Ag [Fm-3m] by BLYP => mean density of states in a window of roughly ±0.2 eV centred on EF 0.267 states/eV per atom, avg. Fermi velocity vF 14.24 10⁵ m/s
SrAu4ZnIn [I-4m2] by DFT (LDA) => calculated Eg 0.00 eV
Ag1 Au2 Mn1 (1 0 0) [I-4m2], t_film = 6.0 Å by DFT-HSE06 => mean density of states in a window of roughly ±0.2 eV centred on EF 0.326 states/eV per atom, maximum local spin moment 4.680 Bohr magnetons
Sr3CoC3N3 [P63/m] by DFT-r2SCAN => effective mass of electrons 0.90 m_e
Al5 Ta1 Ti4 (1 1 0) [P4/mmm], t_film = 7.9 Å by DFT-HSE06 => calculated Eg 0.00 eV
Cl7 Mo2 O2 Tl1 [P-1] by CAM-B3LYP => calculated occupied-unoccupied gap 5.637 eV, maximum local spin moment 0.879 Bohr magnetons
zinc metasilicate ilmenite, In(Si) center, site fraction 1/8 by DFT-HSE06 => calculated widest band gap in the vicinity of the Fermi level 4.766 eV, calculated occupied-unoccupied gap 0.000 eV, net magnetic moment of the simulation cell (spin only) 1 Bohr magnetons, maximum local spin moment 0.124 Bohr magnetons
LaAuAgGe2 [I-4m2], (100) surface, 6.5 Å film by DFT-r2SCAN => vacuum work function 3.94 eV
C1 Si6 [R3m] by SCAN+rVV10 => mean density of states in a window of roughly ±0.4 eV centred on EF 0.064 states/eV per atom
Au1 Bi1 In1 Ni3 (11-20) [P3m1], t_film = 8.8 Å by DFT-r2SCAN => vacuum work function 4.43 eV
Ca1 Ge2 Pt4 (0 0 1) [P42/mnm], t_film = 9.8 Å by r2SCAN+SOC (remark: doubtful: it includes the strain energy of another functional's geometry) => surface formation energy 1.45 J m-2
In2V2O7 [C2/m], (110) surface, 15.4 Å film by EV93 => magnetization M 0.06 μB/atom
YGe [Pnma] by DFT-r2SCAN => volume 22.7 Å3/atom
GeSi3 [P3m1], neutral Si vacancy (site 4 of 6), 32-atom cell by DFT-HSE06 => calculated occupied-unoccupied gap 0.000 eV
Ir1 Mg1 Ta1 Zn1 (1 1 0) [F-43m], t_film = 13.3 Å by DFT-HSE06 => vacuum work function 4.33 eV
AuCu3-type YSn3 (1 1 1), t_film = 8.0 Å by DFT-r2SCAN (remark: doubtful) => mean density of states in a window of roughly ±0.2 eV centred on EF 0.310 states/eV per atom
N3 Y2 Zr1 [P-3m1] by r2SCAN+SOC => calculated Eg 0.00 eV
Mg1 Mn1 O6 Sc2 [R-3], Na(Mg) center, site fraction 1/4 by DFT-HSE06 => calculated widest band gap in the vicinity of the Fermi level 3.492 eV, calculated occupied-unoccupied gap 0.000 eV, net magnetic moment of the simulation cell (spin only) 11 Bohr magnetons, maximum local spin moment 2.954 Bohr magnetons
Co2 Si2 Y1 (1 0 0) [I4/mmm], t_film = 11.5 Å by SCAN+rVV10 => mean density of states in a window of roughly ±0.2 eV centred on EF 0.658 states/eV per atom
Nd2O2S (neodymium oxysulphide) [P-3m1], (10-11) face, t_film = 6.0 Å by DFT-PBEsol => magnetization M 1.20 μB/atom
O8 Si2 Sr3 V1 [P-3m1], P(Si) center, site fraction 1/6 by r2SCAN+D3(BJ)-ATM => calculated widest band gap in the vicinity of the Fermi level 1.852 eV, calculated occupied-unoccupied gap 0.000 eV
Ge1 Nb2 Ta3 [Cmmm] by DFT-r2SCAN => ρ_calc 12.70 g/cm^3, mean nearest-neighbour distance 2.802 Å, lattice parameter a 4.452 Å, unit-cell parameter b 13.49 Å, cell length c 3.489 Å, mean nearest-neighbour (NN) distance of niobium for a coordination number of 8 2.836 Å
C2 Hf1 N4 Ti5 [Pmm2] by r2SCAN+rVV10 => mean density of states in a window of roughly ±0.4 eV centred on EF 0.345 states/eV per atom
RbBrCl2 [R-3m], neutral Rb vacancy, 48-atom cell, from the pure elements by WC => formation energy 5.12 eV